A neutral vacant O site (Va$_\text{O}$) in LaAgOS [No. 129] (supercell size: 32 atoms) was studied in PBEsol, where its mean outward shift of the defect site's first shell of neighbours equals 0.102 Å and its largest shift of a host atom equals 0.168 Å.

Within PBE, a neutral Ti vacancy in ZrTiN2 [R-3m] (32-atom cell) is found to have a mean outward shift of the defect site's first shell of neighbours of 0.096 Å and a largest shift of a host atom of 0.109 Å.

A neutral vacant O site (Va$_\text{O}$) (6-fold site) in Ba$_{2}$CaMoO$_{6}$ [No. 87] (supercell size: 30 atoms) was studied in r2SCAN, where its mean outward shift of the defect site's first shell of neighbours equals 0.086 Å and its largest shift of a host atom equals 0.332 Å.

A neutral vacant La site (Va$_\text{La}$) in double perovskite La$_{2}$CrFeO$_{6}$ [No. 148] (supercell size: 30 atoms) was studied in PBEsol, where its mean outward shift of the defect site's first shell of neighbours equals 0.187 Å and its largest shift of a host atom equals 0.193 Å.

A neutral vacant La site (Va$_\text{La}$) in LaCuOSe [No. 129] (supercell size: 32 atoms) was studied in r2SCAN, where its mean outward shift of the defect site's first shell of neighbours equals 0.241 Å and its largest shift of a host atom equals 0.241 Å.

Within r2SCAN, a neutral vacant Mg site (Va$_\text{Mg}$) in MgO (supercell size: 32 atoms) is found to have a mean outward shift of the defect site's first shell of neighbours of 0.095 Å and a largest shift of a host atom of 0.095 Å.

Within PBEsol, neutral P on the As site (P$_\text{As}$) in In$_{3}$PAsSb [No. 156] (supercell size: 24 atoms) is found to have a mean outward shift of the defect site's first shell of neighbours of -0.059 Å and a largest shift of a host atom of 0.086 Å.

A neutral vacant N site (Va$_\text{N}$) (site 3 of 3) in Ti$_{3}$HfCN$_{3}$ [No. 160] (supercell size: 32 atoms) was studied in PBE, where its mean outward shift of the defect site's first shell of neighbours equals 0.086 Å and its largest shift of a host atom equals 0.088 Å.

Neutral Cd on the Mg site (Cd$_\text{Mg}$) (site 1 of 3) in ordered Mg$_{0.75}$Cd$_{0.125}$Zn$_{0.125}$O [No. 123] (supercell size: 32 atoms) was studied in PBE, where its mean outward shift of the defect site's first shell of neighbours equals 0.118 Å and its largest shift of a host atom equals 0.137 Å.

Within PBE, a neutral vacant In site (Va$_\text{In}$) in InGaS$_{3}$ [No. 161] (supercell size: 30 atoms) is found to have a mean outward shift of the defect site's first shell of neighbours of -0.077 Å and a largest shift of a host atom of 0.795 Å.

Within PBEsol, a neutral vacant Ir site (Va$_\text{Ir}$) in rutile IrO$_{2}$ (supercell size: 24 atoms) is found to have a mean outward shift of the defect site's first shell of neighbours of 0.093 Å and a largest shift of a host atom of 0.131 Å.

Within PBE, a neutral vacant Ga site (Va$_\text{Ga}$) in ordered In$_{0.25}$Ga$_{0.25}$Al$_{0.5}$N [No. 111] (supercell size: 32 atoms) is found to have a mean outward shift of the defect site's first shell of neighbours of 0.280 Å and a largest shift of a host atom of 0.291 Å.

A neutral vacant Te site (Va$_\text{Te}$) (next to 3 Cd and 1 Hg) in ordered Cd$_{0.5}$Hg$_{0.5}$Te [No. 156] (supercell size: 36 atoms) was studied in PBEsol, where its mean outward shift of the defect site's first shell of neighbours equals -0.648 Å and its largest shift of a host atom equals 3.824 Å.

Within PBEsol, a neutral vacant Cs site (Va$_\text{Cs}$) in Cs$_{2}$HgGeCl$_{6}$ [No. 38] (supercell size: 30 atoms) is found to have a mean outward shift of the defect site's first shell of neighbours of 0.076 Å and a largest shift of a host atom of 0.121 Å.

A neutral Ru vacancy (site 2 of 2) in Ru3IrO8 [C2/m] (24-atom cell) was studied in PBEsol, where its mean outward shift of the defect site's first shell of neighbours equals 0.187 Å and its largest shift of a host atom equals 0.275 Å.

A neutral vacant O site (Va$_\text{O}$) (next to 2 Ir and 1 Ti) in TiIrO$_{4}$ [No. 65] (supercell size: 24 atoms) was studied in PBE, where its mean outward shift of the defect site's first shell of neighbours equals -0.031 Å and its largest shift of a host atom equals 0.088 Å.

A neutral vacant Ga site (Va$_\text{Ga}$) in ordered In$_{0.5}$Ga$_{0.5}$N [No. 156] (supercell size: 36 atoms) was studied in PBE, where its mean outward shift of the defect site's first shell of neighbours equals 0.357 Å and its largest shift of a host atom equals 0.371 Å.

Within r2SCAN, neutral Ti on the Mg site (Ti$_\text{Mg}$) (site 2 of 2) in Mg$_{2}$TiGeO$_{6}$ [No. 146] (supercell size: 40 atoms) is found to have a mean outward shift of the defect site's first shell of neighbours of -0.032 Å and a largest shift of a host atom of 0.075 Å.

Within LDA, neutral Ge on the Si site (Ge$_\text{Si}$) (next to 4 Ge) in Si$_{3}$CGe$_{2}$ [No. 156] (supercell size: 24 atoms) is found to have a mean outward shift of the defect site's first shell of neighbours of 0.034 Å and a largest shift of a host atom of 0.042 Å.

Within r²SCAN+D3(BJ), a neutral vacant Hf site (Va$_\text{Hf}$) in HfPtSe$_{2}$Te$_{2}$ [No. 156] (supercell size: 24 atoms) is found to have a mean outward shift of the defect site's first shell of neighbours of 0.102 Å and a largest shift of a host atom of 0.370 Å.

Within PBEsol, neutral C on the B site (C$_\text{B}$) in BC$_{2}$N [No. 25] (supercell size: 32 atoms) is found to have a mean outward shift of the defect site's first shell of neighbours of -0.050 Å and a largest shift of a host atom of 0.059 Å.

Within r2SCAN, a neutral vacant Nb site (Va$_\text{Nb}$) in fluorite-type NbH$_{2}$ (supercell size: 48 atoms) is found to have a mean outward shift of the defect site's first shell of neighbours of -0.012 Å and a largest shift of a host atom of 0.012 Å.

A neutral Hf vacancy in HfZr2TiN2 [Amm2] (24-atom cell) was studied in PBE, where its mean outward shift of the defect site's first shell of neighbours equals 0.084 Å and its largest shift of a host atom equals 0.161 Å.

Within PBEsol, a neutral vacant O site (Va$_\text{O}$) (next to 1 Nb and 2 V) in VNbO$_{4}$ [No. 44] (supercell size: 24 atoms) is found to have a mean outward shift of the defect site's first shell of neighbours of 0.003 Å and a largest shift of a host atom of 0.120 Å.

A neutral lattice vacancy (Va$_\text{Ti}$) in alpha-Ti [No. 194] (supercell size: 36 atoms) was studied in PBE, where its mean outward shift of the defect site's first shell of neighbours equals -0.013 Å and its largest shift of a host atom equals 0.044 Å.

A neutral vacant Al site (Va$_\text{Al}$) in Lu$_{2}$FeAl$_{3}$ [No. 166] (supercell size: 24 atoms) was studied in PBE, where its mean outward shift of the defect site's first shell of neighbours equals 0.002 Å and its largest shift of a host atom equals 0.131 Å.

Within PBEsol, a neutral vacant O site (Va$_\text{O}$) (site 4 of 4) in ordered Sn$_{0.5}$Ge$_{0.25}$Si$_{0.25}$O$_{2}$ [No. 35] (supercell size: 24 atoms) is found to have a mean outward shift of the defect site's first shell of neighbours of -0.016 Å and a largest shift of a host atom of 0.563 Å.

Within PBE+D3(BJ), neutral Te on the Se site (Te$_\text{Se}$) (site 2 of 7) in ordered WSe$_{1.75}$Te$_{0.25}$ [No. 156] (supercell size: 36 atoms) is found to have a mean outward shift of the defect site's first shell of neighbours of 0.065 Å and a largest shift of a host atom of 0.076 Å.

Within PBEsol, a neutral Al vacancy (next to 1 As, 1 P and 2 Sb) in Al3PAsSb [Cm] (54-atom cell) is found to have a mean outward shift of the defect site's first shell of neighbours of -0.254 Å and a largest shift of a host atom of 0.482 Å.

Within PBE, a neutral vacant Al site (Va$_\text{Al}$) (6-fold site) in GaAlO$_{3}$ [No. 8] (supercell size: 30 atoms) is found to have a mean outward shift of the defect site's first shell of neighbours of 0.255 Å and a largest shift of a host atom of 0.429 Å.

A neutral vacant Si site (Va$_\text{Si}$) (4-fold site) in Pt$_{2}$Si$_{3}$ [No. 194] (supercell size: 30 atoms) was studied in PBE, where its mean outward shift of the defect site's first shell of neighbours equals 0.055 Å and its largest shift of a host atom equals 0.124 Å.

Within rVV10, a neutral vacant Ge site (Va$_\text{Ge}$) (site 3 of 3) in Ge$_{3}$BrI$_{5}$ [No. 156] (supercell size: 36 atoms) is found to have a mean outward shift of the defect site's first shell of neighbours of -0.084 Å and a largest shift of a host atom of 0.126 Å.